We ran HISS+SOC on BaLiCuSi (space group R3m) (in the unit cell of BaPdCuSi) and found that its electronic density of states near the Fermi level (within about 0.2 eV) is 0.274 states/eV per atom and its average electron speed at the Fermi level is 5.548 10⁵ m/s.
We ran HSE06 on YScAl4 (space group F-43m) and found that its electronic density of states near the Fermi level (within about 0.2 eV) is 0.477 states/eV per atom, its Hill shear modulus is 67.83 GPa, its modulus of elasticity (Hill average) is 161.9 GPa, its elastic tensor component C11 is 191.0 GPa, its elastic tensor component C12 is 36.45 GPa and its elastic tensor component C44 is 62.18 GPa.
We ran HSE06 on CaCu2In (space group P4/mmm) and found that its electronic density of states near the Fermi level (within about 0.2 eV) is 0.337 states/eV per atom, its average electron speed at the Fermi level is 8.354 10⁵ m/s, its Hill shear modulus is 23.49 GPa, its modulus of elasticity (Hill average) is 61.31 GPa, its elastic tensor component C11 is 92.77 GPa and its elastic tensor component C12 is 31.75 GPa.
When PtAu2Zn (space group P4/mmm) (in the unit cell of NiAu2Zn) is calculated with WC, the electronic density of states near the Fermi level (within about 0.2 eV) is 0.268 states/eV per atom.
When FeIr2Al3 (space group P4/mmm) is calculated with r2SCAN, the electronic density of states near the Fermi level (within about 0.2 eV) is 0.323 states/eV per atom and the largest local spin magnetic moment μ_spin is 0.119 Bohr magnetons.
When Mn3Co (space group Pm-3m) (in the unit cell of Mn3Ir) is calculated with r2SCAN+SOC, the electronic density of states near the Fermi level (within about 0.2 eV) is 0.523 states/eV per atom, the largest local spin magnetic moment μ_spin is 3.872 Bohr magnetons and the maximum absolute local orbital moment is 0.069 Bohr magnetons.
When CuGeP2 (space group I-42d) (ε_biax = -1% in the (001) plane) is calculated with PBEsol, the electronic density of states near the Fermi level (within about 0.2 eV) is 0.477 states/eV per atom, the strain energy is 1.082 meV atom⁻¹ and the average in-plane stress (tensile positive) is -0.971 GPa.
When Mg4RhAg (space group P4/mmm) is calculated with r2SCAN+SOC, the electronic density of states near the Fermi level (within about 0.2 eV) is 0.265 states/eV per atom.
We ran r2SCAN on GeSb2Se2Te2 (space group R-3m) (ε_biax = -1% in the (10-10) plane) and found that its electronic density of states near the Fermi level (within about 0.2 eV) is 0.110 states/eV per atom, its strain energy is 1.562 meV atom⁻¹ and its average in-plane stress (tensile positive) is -0.882 GPa.
We ran HSE06 on HfTiZr6 (space group Cmmm) and found that its electronic density of states near the Fermi level (within about 0.2 eV) is 1.157 states/eV per atom.
We ran BLYP on TaTi2N3 (space group Amm2) and found that its electronic density of states near the Fermi level (within about 0.2 eV) is 0.684 states/eV per atom.
We ran SCAN on HfMoC (space group P31m) and found that its electronic density of states near the Fermi level (within about 0.2 eV) is 0.536 states/eV per atom.
We ran r2SCAN+SOC on YRhZn (space group Cmcm) and found that its electronic density of states near the Fermi level (within about 0.2 eV) is 0.479 states/eV per atom.
When V2FePd5 (space group I4/mmm) is calculated with PBEsol+SOC, the electronic density of states near the Fermi level (within about 0.2 eV) is 1.077 states/eV per atom, the largest local spin magnetic moment μ_spin is 3.169 Bohr magnetons and the maximum absolute local orbital moment is 0.083 Bohr magnetons.
We ran r2SCAN on TiTe2 (space group P63mc) (+3% biaxial strain in the (0001) plane) and found that its electronic density of states near the Fermi level (within about 0.2 eV) is 0.460 states/eV per atom.
When RhAgCu4 (space group P4/mmm) is calculated with PBEsol, the electronic density of states near the Fermi level (within about 0.2 eV) is 0.684 states/eV per atom, the Hill shear modulus is 46.63 GPa, the modulus of elasticity (Hill average) is 128.2 GPa, the elastic tensor component C11 is 220.5 GPa, the elastic tensor component C12 is 131.3 GPa and the elastic tensor component C13 is 163.1 GPa.
We ran r2SCAN on La2AuGe (space group Amm2) and found that its electronic density of states near the Fermi level (within about 0.2 eV) is 0.695 states/eV per atom, its average electron speed at the Fermi level is 2.828 10⁵ m/s, its direction-averaged Drude plasma frequency is 2.689 eV and its orientation-averaged ρλ product is 24.73 10⁻¹⁶ Ω m².
We ran EV93 on Zr3SSeTe4 (space group P3m1) and found that its electronic density of states near the Fermi level (within about 0.2 eV) is 0.179 states/eV per atom.
We ran HSE06 on NiB (space group Cmcm) ([010], [100] shear strain component = +3%) and found that its electronic density of states near the Fermi level (within about 0.2 eV) is 0.191 states/eV per atom, its average electron speed at the Fermi level is 6.690 10⁵ m/s, its strain energy is 3.234 meV atom⁻¹ and its σ_shear is 4.367 GPa.
When LaNiO2 (space group P4/mmm) (ε_biax = -1% in the (100) plane) is calculated with r2SCAN, the electronic density of states near the Fermi level (within about 0.2 eV) is 0.125 states/eV per atom, the spin polarization near the Fermi level is 57.76 % and the largest local spin magnetic moment μ_spin is 0.919 Bohr magnetons.
When Pt3In4 (space group Cmmm) is calculated with r2SCAN, the electronic density of states near the Fermi level (within about 0.2 eV) is 0.228 states/eV per atom.
We ran HSE06 on AuSnSb (space group P3m1) and found that its electronic density of states near the Fermi level (within about 0.2 eV) is 0.384 states/eV per atom and its average electron speed at the Fermi level is 12.58 10⁵ m/s.
When LaNiPdAs2 (space group I-4m2) is calculated with PBEsol, the electronic density of states near the Fermi level (within about 0.2 eV) is 0.380 states/eV per atom.
We ran LDA on V2CuGa (space group Pmmm) and found that its electronic density of states near the Fermi level (within about 0.2 eV) is 0.873 states/eV per atom and its average electron speed at the Fermi level is 2.907 10⁵ m/s.
When TiNbWN3 (space group P-6) is calculated with AM05, the electronic density of states near the Fermi level (within about 0.2 eV) is 0.070 states/eV per atom.
We ran HISS on PdPt5Ag2 (space group Immm) and found that its electronic density of states near the Fermi level (within about 0.2 eV) is 0.602 states/eV per atom.
When A15 V3Pt (space group Pm-3n) (+1.6% biaxial strain in the (001) plane) is calculated with PBEsol, the electronic density of states near the Fermi level (within about 0.2 eV) is 1.446 states/eV per atom, the strain energy is 9.916 meV atom⁻¹ and the average in-plane stress (tensile positive) is 7.116 GPa.
When TiZn2Si (space group P4/mmm) is calculated with LDA, the electronic density of states near the Fermi level (within about 0.2 eV) is 0.288 states/eV per atom, the average electron speed at the Fermi level is 6.394 10⁵ m/s, the Hill shear modulus is 86.29 GPa, the modulus of elasticity (Hill average) is 215.0 GPa, the elastic tensor component C11 is 255.4 GPa and the elastic tensor component C12 is 91.10 GPa.
When V2Ru3Ir3 (space group P-6m2) is calculated with r2SCAN+SOC, the electronic density of states near the Fermi level (within about 0.2 eV) is 1.119 states/eV per atom.
We ran PBEsol on Ta6CuSn (space group Pm-3) (remark: doubtful: the average over energy may be far from the value at the Fermi level itself, and can even change the other way) and found that its electronic density of states near the Fermi level (within about 0.2 eV) is 1.352 states/eV per atom.
When Ag4OBrI (space group I4mm) (in the unit cell of Na4OBrI) is calculated with LDA, the electronic density of states near the Fermi level (within about 0.2 eV) is 0.332 states/eV per atom.
When YPtAs (space group P-6m2) is calculated with WC, the electronic density of states near the Fermi level (within about 0.2 eV) is 0.409 states/eV per atom and the average electron speed at the Fermi level is 5.200 10⁵ m/s.